{"formula": "Mg6CuZn", "sg": "I4/mmm", "case": "(100) surface, 6.6 Å film", "xc": "PET-MAD-S 1.6 (machine-learned potential)", "surface energy [J m⁻²]": 0.86}
{"formula": "Cs2LaAgI6(10-10) surface", "sg": "P-3m1", "case": "21.7 Å slab", "xc": "MACE-MPA-0 (machine-learned potential)", "surface energy [J m⁻²]": 0.04}
{"formula": "FePt2(001) surface", "sg": "I41/amd", "case": "11.5 Å slab", "xc": "DFT-HSE06", "remark": "doubtful: it includes the strain energy of another functional's geometry", "surface energy [J m⁻²]": 2.15}
{"formula": "Hf3TiAs4", "sg": "P3m1", "case": "(11-20) surface, 5.6 Å film", "xc": "DFT-PBEsol", "surface energy [J m⁻²]": 1.68}